* GePd2S8Si in P-1: HSE06+D3(BJ) directional harmonic mean hole mass ⟨1/mh*⟩⁻¹ 0.629 m0, G_Hill 37.08 GPa, Young's modulus (Voigt–Reuss–Hill average) 90.95 GPa, maximum zone-centre vibrational frequency of the computational cell 456.1 cm⁻¹, enthalpy of mixing ΔH_mix from the C2/m end members PdSiS4 and PdGeS4 1.896 meV atom⁻¹, VRH Poisson's ratio 0.227
* O8Sc3Y in Cm: DFT (PBEsol) G_Hill 80.15 GPa, Young's modulus (Voigt–Reuss–Hill average) 209.1 GPa, VRH Poisson's ratio 0.304, polycrystalline longitudinal sound velocity 8.014 km s⁻¹, S-wave velocity of the polycrystalline material 4.249 km s⁻¹
* K4SiGeP4 in I222, -1% uniaxial strain along [001]: DFT (PBEsol) (remark: without LO-TO splitting) ω_max(Γ) 446 cm⁻¹
* PtSr2Zn in Amm2: hybrid DFT (HSE06) (remark: without LO-TO splitting) ω_max(Γ) 171 cm⁻¹
* Bi2RbS4Tl in C2, with the lattice vectors of CsRbBi2S4: DSH calculated min. direct gap 2.763 eV
* O2RbY in R-3m: MACE-MPA-0 (machine-learned potential) ΔHf -2.56 eV atom⁻¹
* AgAu4Mg2 in I4/mmm: LDA (VWN) N(E) within ~0.2 eV of EF 0.336 states/eV per atom
* S6SnTi2 in P-3m1: mBEEF directional harmonic mean hole mass ⟨1/mh*⟩⁻¹ 0.946 m0